Crystal  Symmetry  Case  Functional  Remark  Result
Pt2IrS6  #12  -  DFT (LDA)  -  density of states within about 0.4 eV of the Fermi level 0.442 states/eV per atom
Nb6PtAl  Pm-3  -  hybrid DFT (HSE06)  -  density of states within about 0.4 eV of the Fermi level 0.995 states/eV per atom
TiMg7H16  #225  neutral vacant Mg site (site 2 of 2), 24-atom simulation cell  BLYP  -  density of states within about 0.4 eV of the Fermi level 0.163 states/eV per atom; net spin moment of the cell 0.699 μB; largest spin moment on one atom 0.541 μB
ScPt12Sn3  P4/mmm  neutral H interstitial, 32-atom cell  r2SCAN+D3(BJ)  -  density of states within about 0.4 eV of the Fermi level 0.351 states/eV per atom
PbCu2Te3  #8  -  MS1  -  density of states within about 0.4 eV of the Fermi level 0.494 states/eV per atom
PtCu3La2Ge4  #115  neutral antisite Ge on the Cu sublattice (4-fold site), 30-atom simulation cell  DFT (r2SCAN)  -  density of states within about 0.4 eV of the Fermi level 0.349 states/eV per atom
MoN  P3m1  Br substituting for N, 1 in 18  r2SCAN+SOC  -  density of states within about 0.4 eV of the Fermi level 0.544 states/eV per atom
AlPd4La  #65  neutral interstitial La, 36-atom simulation cell  TM  -  density of states within about 0.4 eV of the Fermi level 0.460 states/eV per atom
NiRhTi2Sb2  #160  P at the Sb position (next to 3 Ni, 1 Rh and 6 Ti), substitution level 1/8  DFT (r2SCAN)  doubtful: the cells may be in different spin or electronic states, so their differences needn't come from the stated change  density of states within about 0.4 eV of the Fermi level 0.658 states/eV per atom
Bi3Se4  R-3m  -  DFT (LDA)  -  density of states within about 0.4 eV of the Fermi level 0.378 states/eV per atom
IrZr  #11  neutral antisite Ir on the Zr sublattice (14-fold site), 32-atom simulation cell  hybrid DFT (HSE06)  -  density of states within about 0.4 eV of the Fermi level 0.417 states/eV per atom
spinel VMg2O4  -  Sc at the vanadium position, substitution level 1/4  PBEsol+SOC  -  density of states within about 0.4 eV of the Fermi level 0.281 states/eV per atom; net spin moment of the cell 1.998 μB; largest spin moment on one atom 0.814 μB; largest orbital moment on one atom, in size 0.021 μB